Simulation summary

diamond cubic Si (space group Fd-3m), S on Si's site next to Zn on Si's site, charge +1, spin 1/2, about Cs symmetry, nucleus: Si with 4 Si at 2.35 to 2.36 Å, 3.81 Å from the atom with the most spin, mean of 2 alike, the lower in isotropic coupling's size of 2 such by HSE06 (remark: probably depends on the cell's size; the isotropic part lacks core polarization) → principal ²⁹Si hyperfine value (smallest in size) -1.19 MHz, principal ²⁹Si hyperfine value (middle in size) -1.25 MHz, principal ²⁹Si hyperfine value (largest in size) -8.71 MHz
amorphous In-Zn oxide (In:Zn = 5:1), In atom (bonded to 5 O; 3.69 Å from the defect) at an O vacancy holding two H (charge 0; as two H on metals; the missing O was bonded to 3 In; nearest metals In at 2.0 Å, In at 2.3 Å, In at 2.5 Å, Zn at 2.9 Å and In at 3.4 Å) by HSE06 on r²SCAN geometries (remark: such values missed their lab check, which had only other elements; a learned potential made the glass) → quadrupole coupling C_Q of ¹¹⁵In 128 MHz
α-cristobalite SiO2(101) with a single-silanol density of 4.9 nm⁻², gain peak (mostly the O-H stretch of weakly hydrogen-bonded OH bonded to Si) in the infrared difference spectrum (after less before, reacting groups only, field normal to the surface, 20 cm-1 line width) of the step O-HfI3* + H → O-HfI2* + HI (earlier: HfI4 binds at O-H and loses I as HI), 1.6 nm² cell by r²SCAN+rVV10 (remark: not checked against measurements; the product may have lower forms) → infrared intensity gained (per cell, as that of one line of the same height) 160 km/mol
Ga-Zn-O in the amorphous phase (Ga:Zn at. ratio 1:1), Ga atom (with a share of the trapped electrons; neighbours O at 1.87, 1.89 and 2.07 Å; nearest metal Ga at 2.54 Å; 4.54 Å from the defect) at interstitial H (charge -1; as a hydroxyl; nearest metals Ga at 2.4 Å, Ga at 2.6 Å, Zn at 2.7 Å, Ga at 2.8 Å and Ga at 2.8 Å) by LAK ΔSCF on r²SCAN geometries (remark: not checked against measurements; a learned potential made the glass; metals trap two of the electrons; without the cell's charged background, about 0.2 eV higher per unit of positive charge) → core-level Ga 2p binding-energy shift (relative to its element's mean in the defect-free film) -0.31 eV
CO2 bound to hydroxylated monoclinic HfO2(001), areal density of bridging OH 7.6/nm², coverage 0.95 per nm², intact by RPBE-D3//r²SCAN+rVV10 (remark: not checked against measurements; a bond of the surface opens) → adsorption energy (negative if bound) -0.06 eV
reaction BH3* → BH2* + H* on Rh(211) precovered with 1.7 hfac per nm², 1.78 nm² cell, hfac: hexafluoroacetylacetonate by r²SCAN+rVV10//rev-vdW-DF2 (remark: the same calculation in rev-vdW-DF2 missed its lab check on clean surfaces' barriers; the layer has a lower arrangement that the search missed; the search may have missed a lower arrangement of the layer; the slab's lower magnetic state isn't used; the clean surface's cell may differ in width) → energy of the transition state less that on the clean surface, both relative to the gas 0.13 eV
Ga-Zn-O in the amorphous phase (Ga:Zn at. ratio 2:1), O atom (neighbours Ga at 1.81 Å (which has 4 O), Zn at 1.93 Å (4 O), Ga at 1.93 Å (5 O); 3.43 Å from the defect) at an O vacancy (charge +2; the missing O was bonded to 2 Ga and 1 Zn; nearest metals Ga at 1.9 Å, Ga at 2.0 Å, Zn at 2.0 Å, Zn at 3.2 Å and Ga at 3.3 Å) by r²SCAN with half a core hole (remark: such values missed their lab check; a learned potential made the glass; includes a lasting rearrangement of the glass) → shift of the onset of the O K-edge absorption (relative to the same atom without the defect) -0.20 eV, shift of the centroid of the O K-edge absorption (relative to the same atom without the defect) 0.14 eV
[Ce(C2H3O2)2(OH)(H2O)3] in aqueous solution, dodecahedral, doublet, ligand bound by 4 carboxyl O; ligand, in any protonation state: acetate by B3LYP-D4/C-PCM with 12 explicit outer waters → mean bond length from Ce to the ligand's carboxyl O 2.626 Å, mean bond length from Ce to hydroxide 2.360 Å, mean bond length from Ce to water 2.562 Å, number of hydrogen bonds donated to the outer waters 7, number of hydrogen bonds accepted from the outer waters 8